compound; space group; case; method; remark; result
ZrIrCo₄; No. 216; rhodium atom occupying a cobalt lattice site, 1 out of 16; PBEsol; -; substitution energy 0.24 eV
NpPt₃; No. 194; neutral neptunium vacancy (site 1 of 2), supercell of 32 atoms, under neptunium-rich conditions; r²SCAN; doubtful: it includes the strain energy of another functional's geometry; defect formation enthalpy ΔHf 6.17 eV